Relaxed structures from a DFT study of the gas-phase protolysis Mo((CH3)3CN)2(N(CH3)2)2 + HI → Mo((CH3)3CN)2(N(CH3)2)I + HN(CH3)2

They can include metastable forms and fragments. Learned potentials proposed many of the starting structures.

A free molecule (10 C, 24 H, 1 I, 1 Mo and 3 N atoms, singlet), relaxed in ωB97X-D3(BJ):
39
pbc="F F F"
Mo -0.997 -0.942 -0.002
C -0.224 2.706 -0.999
H -0.552 2.463 -2.021
H -0.131 3.8 -0.912
H 0.766 2.255 -0.837
C -1.232 2.172 0.028
C -0.773 2.478 1.459
H -1.472 2.036 2.185
H -0.727 3.566 1.629
H 0.225 2.054 1.642
C -2.625 2.767 -0.224
H -2.964 2.533 -1.245
H -2.607 3.861 -0.102
H -3.353 2.346 0.486
N -1.331 0.738 -0.141
C 2.577 0.096 0.62
H 2.7 -0.08 -0.46
H 2.004 1.025 0.755
H 3.574 0.233 1.069
C 1.85 -1.084 1.276
C 2.656 -2.378 1.095
H 2.817 -2.584 0.025
H 2.116 -3.229 1.535
H 3.64 -2.295 1.584
C 1.598 -0.812 2.766
H 1.008 0.108 2.893
H 1.034 -1.643 3.215
H 2.552 -0.698 3.304
N 0.567 -1.266 0.633
C -1.918 -1.175 -2.827
H -1.261 -0.807 -3.638
H -2.525 -0.339 -2.459
H -2.597 -1.935 -3.255
N -1.135 -1.751 -1.745
C -0.296 -2.857 -2.18
H 0.285 -3.254 -1.338
H -0.92 -3.674 -2.586
H 0.404 -2.534 -2.974
I -2.734 -1.898 1.747

The products' complex (12 C, 31 H, 1 I, 1 Mo and 4 N atoms, singlet), relaxed in ωB97X-D3(BJ):
49
pbc="F F F"
Mo -0.733 -0.781 -0.375
C 3.019 -1.338 -0.516
H 2.871 -2.274 -1.072
H 4.084 -1.261 -0.241
H 2.76 -0.5 -1.18
C 2.138 -1.307 0.744
C 2.437 -0.036 1.548
H 1.787 0.035 2.432
H 3.485 -0.034 1.889
H 2.274 0.855 0.925
C 2.392 -2.557 1.599
H 1.776 -2.54 2.512
H 3.45 -2.615 1.898
H 2.136 -3.465 1.032
N 0.758 -1.317 0.312
C -1.84 3.114 -0.906
H -2.061 2.801 -1.938
H -1.652 4.199 -0.903
H -2.729 2.91 -0.29
C -0.623 2.349 -0.363
C 0.603 2.593 -1.256
H 0.851 3.666 -1.293
H 1.473 2.041 -0.87
H 0.408 2.241 -2.28
C -0.325 2.79 1.077
H 0.516 2.214 1.49
H -1.204 2.638 1.723
H -0.063 3.859 1.106
N -0.923 0.936 -0.392
C -1.029 -0.614 2.835
H -0.194 -1.324 2.863
H -0.623 0.402 2.755
H -1.613 -0.694 3.769
N -1.865 -0.894 1.659
C -3.088 -0.073 1.668
H -3.667 -0.232 2.594
H -3.707 -0.338 0.801
H -2.806 0.984 1.59
C 0.264 -2.27 -2.759
H -0.518 -2.973 -3.107
H 0.826 -2.773 -1.961
H 0.947 -2.067 -3.606
N -0.318 -1.037 -2.27
C -1.045 -0.337 -3.308
H -0.413 -0.217 -4.209
H -1.354 0.656 -2.954
H -1.959 -0.888 -3.606
I -2.753 -2.659 -0.849
H -2.153 -1.869 1.683
